formula, symmetry, functional, result
Cs3Bi7Se12, Cm, r2SCAN+SOC, valence-band spin splitting Δv 8 meV; coefficient α of the SOC-induced valence-band spin splitting 0.34 eV Å; spin splitting ΔCB 10 meV; spin-splitting coefficient α for conduction electrons 0.26 eV Å
BaTm2O4, Pnma, r²SCAN, elastic shear modulus 70.6 GPa; Young modulus 181 GPa; Poisson coefficient 0.28; ρ_calc 8.58 g/cm³; incompressibility K 135 GPa; Ranganathan–Ostoja-Starzewski anisotropy index 0.11
Zr3TiTe4, Pmn21, r²SCAN, occupation n_4d per Zr atom 3.3; mean energy of the filled zirconium 4d states measured from the Fermi level -2.41 eV; occupation n_3d per Ti atom 3.0; mean energy of the filled titanium 3d states measured from the Fermi level -1.70 eV; occupation n_5s per Te atom 1.7; mean energy of the filled tellurium 5s states measured from the Fermi level -12.48 eV
BaAuSn4, Cmcm, r²SCAN, plasma frequency ωp 4.38 eV; Fermi velocity vF (rms) 6.78 ×10⁵ m/s; ρλ 18.8 ×10⁻¹⁶ Ω m²; minimum unscreened plasma frequency 2.52 eV; maximum Drude plasma frequency 5.25 eV; ρλ product along the best axis 13.6 ×10⁻¹⁶ Ω m²
YIrAl5, P4/mmm, r²SCAN, plasma frequency ωp 4.71 eV; Fermi velocity vF (rms) 8.13 ×10⁵ m/s; ρλ 18.7 ×10⁻¹⁶ Ω m²; minimum unscreened plasma frequency 3.33 eV; maximum Drude plasma frequency 5.27 eV; ρλ product along the best axis 15.1 ×10⁻¹⁶ Ω m²
Ba3Au4Zn2Al2, P-3m1, r²SCAN, occupation n_3p per Al atom 2.2; mean energy of the filled aluminum 3p states measured from the Fermi level -2.97 eV
MgHfNiIr, F-43m, r²SCAN, "CIE 1976 lightness 68; CIELAB a* (+ red, − green) 5; b* 0.00; C*ab 5"
pyrite-type platinum diarsenide, -, r²SCAN, density of states effective mass for electrons 0.44 m_0; effective density of states for electrons at T = 300 K 7.4e+18 cm⁻³; energy offset of the second conduction band from the first 0.00 eV; effective mass (holes) 0.21 m_0; mh* (DOS) 1.2 m_0; effective density of states in the valence band at 300 K 3.5e+19 cm⁻³
SrNiAl4, Cmcm, r²SCAN, Fermi-level density of states 0.31 per eV per atom
La2BeGa2O7, P-421m, r²SCAN, mean Bader charge on lanthanum atoms 2.20 e; mean Bader charge on beryllium atoms 1.76 e; mean Bader charge on gallium atoms 1.87 e; mean Bader charge on oxygen atoms -1.41 e
Na3In3VCl8, R-3m, r2SCAN+U+rVV10, net spin moment 0.20 Bohr magnetons per atom
Mg4In15Sn, P4/mmm, r²SCAN, absorptive part of the interband relative permittivity at 0.5 eV 232; absorptive part of the interband relative permittivity at 0.75 eV 138; absorptive part of the interband relative permittivity at 1 eV 102; absorptive part of the interband relative permittivity at 1.25 eV 55; absorptive part of the interband relative permittivity at 1.5 eV 31; absorptive part of the interband relative permittivity at 2 eV 13